Computed values

Calculations on MgTi3O6 (R-3) with r2SCAN meta-GGA yield a calculated bandgap of 0.29 eV.
Calculations on Cs2LiCu3F12 (#166) with HSE06 hybrid DFT yield a calculated bandgap of 2.99 eV.
With r²SCAN+U, we obtain for NaCr2OF5 (Pmc21) a maximum local magnetic moment of 2.31 μB, a spontaneous magnetization of 0.00 T and an energy by which FM order is favored over the best competing order of -52 meV per magnetic atom.
Calculations on Th3SbAs3 (#198) with r²SCAN+rVV10, Reuss's bound at 300 K yield a bulk modulus in the Reuss approximation at room temperature from the r2SCAN meta-GGA of 94.1 GPa.
Calculations on Sc2SnTe5 (#12) with r²SCAN+rVV10 yield a volumetric mass density of 5.55 g/cc, a decomposition energy ΔEd (compound minus competing phases) of 49 meV atom⁻¹, an energy of cohesion of 3.98 eV per atom and a density of states at the Fermi level of 0.18 per eV per atom.
With r²SCAN+rVV10, we obtain for the half-Heusler LiInSn(110) surface a surface energy σ of 0.67 J/m2.
With r2SCAN meta-GGA, we obtain for wurtzite cadmium(II) oxide a heat of formation of -1.18 eV per atom. Experimentally, CdO (monteponite, Fm-3m) has a formation enthalpy of -61.7 kcal/mol (298 K).
Calculations on LiCdGaTe3 (C2221) (light: lamp, lifetime: 1, gap: HSE06, bands: semilocal) with AMSET (on r²SCAN's bands) yield a μn in the cell of 224.5 cm² V⁻¹ s⁻¹ and a μh in the photovoltaic cell of 36.9 cm² V⁻¹ s⁻¹.
With HSEsol, we obtain for PbMg2O4 (#91) a heat of formation of -1.99 eV per atom.
With r²SCAN+U, we obtain for α-Sr2VO4 a heat of formation of -3.01 eV per atom.
With r²SCAN+U, we obtain for GdTiO3 (#63) a shear modulus μ of 107 GPa and an E of 272 GPa.
Calculations on BiMoO3 (#2) with r²SCAN+rVV10 yield a calculated bandgap of 0.45 eV.
Calculations on TaNb3N4 (#174) with r2SCAN meta-GGA yield a bulk modulus B0 of 308 GPa.
With a learned potential, we obtain for K2LiSb3O9 (#34) (pair: K Li) a lowest energy to swap two atoms with a machine-learned force field (MLFF-optimized cells, not reoptimized by DFT) of 0.14 eV.
Calculations on Rb3Sb2Br9 (P-3m1) with HSEsol yield a total magnetic moment per atom of 0.00 μ_B/atom.
With r²SCAN+rVV10, we obtain for CrZr2AsSe4 (#12) a heat of formation of -1.23 eV per atom.
Calculations on Na2Li2Mn2P2S (#107) with r2SCAN meta-GGA yield a volumetric mass density of 2.78 g/cc, a decomposition energy ΔEd (compound minus competing phases) of 19 meV atom⁻¹ and an energy of cohesion of 3.35 eV per atom.
Calculations on manganese monoxide (#205) with r²SCAN+U yield a maximum local magnetic moment of 3.95 μB, a spontaneous magnetization of 0.00 T and an energy by which FM order is favored over the best competing order of -199 meV per magnetic atom. In the lab, MnO (Fm-3m) shows an ordered moment of 4.79 μB (for Mn).
With r²SCAN+rVV10, we obtain for Zn3NiS5 (Pmn21) a cell volume per atom of 18.3 Å³ per atom.
With r²SCAN+rVV10, we obtain for Er2TiS5 (I4/mmm) (remark: 4f levels left out) a calculated bandgap of 0.00 eV.
Calculations on Li3InP2 (I-42d) with r2SCAN meta-GGA yield a bulk modulus B0 of 47 GPa.
With the RPA on formation and cohesion (on r²SCAN's orbitals), we obtain for SrIrAs (I41md) a RPA cohesive energy of 4.60 eV per atom.
With r2SCAN meta-GGA, we obtain for FeRh3O6 (#146) a total magnetic moment per atom of 0.00 μ_B/atom.
Calculations on hexagonal molybdenum monophosphide with r2SCAN meta-GGA yield a total magnetic moment per atom of 0.00 μ_B/atom.
Calculations on TiW3Si2 (Pmn21) with r2SCAN meta-GGA yield a cell volume per atom of 14.9 Å³ per atom.
With r²SCAN+U, we obtain for ScTi2O5 (#9) (remark: not an altermagnet) a spin polarisation of the current along its most favourable direction of 0.00 %, a maximum altermagnetic splitting ΔE_max of 0.00 eV and an average altermagnetic (AM) splitting of opposite-spin bands of 0.000 eV.
Calculations on TiSi2O5 (#1) with r2SCAN meta-GGA yield a cell volume per atom of 13.2 Å³ per atom.
With r²SCAN+rVV10, we obtain for OsSb2O7 (#7) a cell volume per atom of 12.0 Å³ per atom.
Calculations on MgCrN2 (R-3m) (j: 0.64, double counting: following, bands: pbesol, kelvin: 600) with PBEsol+DMFT at 600 K with J = 0.64 eV, paramagnetic yield a DMFT gap in the paramagnetic phase of 0.0 eV, an effective mass enhancement from dynamical mean-field theory of 2.37, a γ_DMFT per f.u. of 7.0 mJ/(mol K²), a maximum persistent local moment μ_loc (one Cartesian component, paramagnetic DMFT) of 1.19 μB and a largest DMFT instantaneous local moment m_inst along the spin quantisation axis of 2.17 μB.
With r²SCAN+rVV10, we obtain for Co5SiP2 (#164) a total magnetic moment per atom of 0.00 μ_B/atom.
Calculations on the (101) surface of YPtIn (Pnma) with r2SCAN meta-GGA yield a surface energy σ of 1.22 J/m2.
With r2SCAN meta-GGA, we obtain for the Mn3Al(100) surface (#139) a work function of 4.46 eV.